First-principles data

compound  space group  system  theory  remark  defect formation enthalpy ΔHf [eV]
SrCuSi3 (strontium copper silicide)  I4mm  neutral vacant Cu site, 25-atom cell, from the pure elements  r²SCAN+D3(BJ)-ATM  -  1.7
Hf-W-Zn compound HfWZn4  F-43m  neutral vacant W site, 24-atom cell, from the pure elements  GGA-PBEsol  -  1.4
BaSi2  P6/mmm  neutral Zn interstitial, 36-atom cell, Ba-rich  GGA-PBEsol  -  2.4
Ca2MgNi2  P4/mbm  neutral Mg vacancy, 30-atom cell, from the pure elements  SCAN+rVV10  doubtful: it includes the strain energy of another functional's geometry  1.3
Zr-Cu-Ga compound Zr4CuGa  I422  neutral Zr antisite on the Ga site, 24-atom cell, from the pure elements  r²SCAN  -  2.3
ZnTiNb2O8  P2  neutral Ti-on-Nb antisite (4-fold site), 24-atom cell, from the pure elements  AM05  doubtful: it includes the strain energy of another functional's geometry  1.4
W3MoS3Te5  P1  neutral vacant S site (site 1 of 3), 24-atom cell, from the pure elements  HSE  doubtful: it includes the strain energy of another functional's geometry  3.6
NbWIrO9 (niobium tungsten iridium oxide)  P3  neutral W self-interstitial, 36-atom cell, from the pure elements  r²SCAN+SOC  doubtful: it includes the strain energy of another functional's geometry  -8.0
Ag-Al compound AgAl5  P3m1  neutral B interstitial, 48-atom cell, Al-rich  rev-vdW-DF2  doubtful: it includes the strain energy of another functional's geometry  1.0
La-Sc-Al compound LaScAl2  Fm-3m  neutral Sc antisite on the La site, 64-atom cell, from the pure elements  rev-vdW-DF2  doubtful: it includes the strain energy of another functional's geometry  -0.2
La2Rh4AuAs3 (lanthanum rhodium gold arsenide)  P-4m2  neutral La antisite on the Rh site (site 2 of 3), 30-atom cell, from the pure elements  r²SCAN  -  1.0
Ti5Al2N3 (titanium aluminum nitride)  R-3m  neutral Al antisite on the Ti site (site 2 of 3), 40-atom cell, from the pure elements  DFT-LDA  doubtful: it includes the strain energy of another functional's geometry  2.1
Mg2In3GaO8  R-3m  neutral Ga-on-In antisite, 56-atom cell, from the pure elements  vdW-DF-cx  doubtful: it includes the strain energy of another functional's geometry  -1.0
HfTiNi2Si2  Pmn21  neutral Hf vacancy, 24-atom cell, from the pure elements  PET-OMat-S (machine-learned potential)  -  3.4
Cr-Ni-Cu compound CrNi9Cu2  P4/mmm  neutral Cr antisite on the Ni site (site 3 of 4), 48-atom cell, from the pure elements  BEEF-vdW  doubtful: it includes the strain energy of another functional's geometry  0.5
Sc2NS  P63/mmc  neutral N-on-S antisite, 32-atom cell, from the pure elements  r²SCAN  -  1.6